{"formula": "HfTiI8", "sg": "P2", "xc": "PBE+D3(BJ)", "remark": "doubtful", "conduction-band effective mass [mₑ]": 2.20}